Calculated properties

Calculations on Sc5Te (space group P4/mmm) with hybrid DFT (HSE06) yield a calculated energy gap of 0.00 eV.